{"formula": "S in place of one W atom 4.6 Å below the W(100) surface", "xc": "BEEF-vdW on rescaled rev-vdW-DF2 geometries", "remark": "the same calculation in rev-vdW-DF2 missed its lab check on pure metals", "substitution energy (S taken from gaseous H2S minus H2, W returned to solid W) [eV]": 3.03}
{"formula": "tetragonal P4mm BaTiO3(001) ferroelectric capacitor with Fe(001) electrodes under short-circuit boundary conditions", "case": "17 cation planes thick, ending in TiO2, bcc Fe strained to fit the film, abrupt single-domain model", "xc": "HSE06 band edges on the r²SCAN+rVV10 line-up", "remark": "this method missed its lab check; carriers spilled into the film in r2SCAN+rVV10, so barriers and fields reflect a pinned band edge, not the interface", "electron barrier (interface that the polarization points away from) [eV]": 0.46, "electron barrier (interface that the polarization points toward) [eV]": 0.20, "hole barrier (interface that the polarization points away from) [eV]": 2.87, "hole barrier (interface that the polarization points toward) [eV]": 3.12}